MgCd2ZnTe4 (R3m), Sb_{Te} center (next to 1 Cd and 3 Zn), site fraction 1/16 | HSE06 hybrid DFT (remark: doubtful: a missing or small moment may come from starting with too little spin, or none) | net spin magnetic moment per cell: 0.000 μ_B | largest on-site spin moment: 0.000 μ_B
In3Ga2As3Sb2(100) slab (Imm2), 6.5 Å slab | SOGGA (remark: doubtful: it includes the strain energy of another functional's geometry) | surface energy σ: 0.55 J/m²
ZrMo3Hf2Ta2C4N4 (C2/m) | optPBE-vdW (remark: doubtful: it includes the strain energy of another functional's geometry) | mixing enthalpy with respect to C2/m Zr2HfTaC2N2 and C2/m Mo2HfTaC2N2: -6.367 meV/atom
BaRh2Si9 (P-1), H_{i}⁰ center, 48-atom supercell, referenced to the pure elements | PET-OMAD-S (machine-learned potential) | formation enthalpy: 0.51 eV
Sc4GeSe3 (I4/mmm), Sc_{i}⁰ center, 32-atom supercell, referenced to the pure elements | r2SCAN+D3(BJ) | formation enthalpy: 4.69 eV
HfZr2S3Se3 (Cm) | MACE-MPA-0 (machine-learned potential) (remark: doubtful: it includes the strain energy of another functional's geometry) | mixing enthalpy with respect to Cm HfSSe and Cm ZrSSe: -2.487 meV/atom
orthorhombic silver indium selenide(010) slab, 17.1 Å slab | r2SCAN meta-GGA | computed min. direct gap: 0.998 eV [measured: bulk AgInSe2 (chalcopyrite, I-42d): band gap 1.24 eV]
Mg2Pt4Al3Ga (Pmm2) | PET-MAD-S 1.6 (machine-learned potential) | cell volume per atom: 16.7 Å³ per atom
RbNbS3(010) slab (Cmc2_1), 18.2 Å slab | HSE06 hybrid DFT | computed VBM–CBM gap: 0.42 eV
PbFAt (P4/nmm), isolated sheet, 2L | HSE06 hybrid DFT | computed min. direct gap: 2.511 eV
W3TaMo2Al2 (Pmm2) | r2SCAN+SOC | DOS within ~0.4 eV of EF: 0.339 states/eV per atom | mixing enthalpy with respect to Pmm2 W3Mo3Al2 and Pmm2 W3Ta3Al2: -20.97 meV/atom
BaSr5O6 (C2/m), (010) surface, 5.5 Å film | r2SCAN meta-GGA | E_vac − E_CBM: 1.60 eV
InAl3As2P2 (Pmm2) | r2SCAN meta-GGA | cell volume per atom: 22.8 Å³ per atom
Mg3PdGa2Al3 (P-62m) | PET-OMat-S (machine-learned potential) | second-order elastic constant C44: 27.25 GPa | polycrystalline Poisson's ratio ν (Hill average): 0.359 | longitudinal wave speed cL in a polycrystal: 4.846 km s⁻¹ | transverse elastic wave velocity in the polycrystal: 2.271 km s⁻¹ | Debye characteristic temperature from elastic data: 289.4 K
W3VS7Se (Pm), v_{S}⁰ center (site 4 of 7), 24-atom supercell, referenced to the pure elements | TM (remark: doubtful: it includes the strain energy of another functional's geometry) | formation enthalpy: 3.48 eV
MoGeO4(110) slab (I4_1md), 6.8 Å slab | DFT (PBEsol) | E_vac − E_CBM: 5.07 eV